Nb2CSe2 (space group P-3c1); r²SCAN+rVV10; sliding barrier ΔE_slide: 0.18 meV Å⁻²; sliding energy barrier (higher value if there are two interlayer gaps): 0.18 meV Å⁻²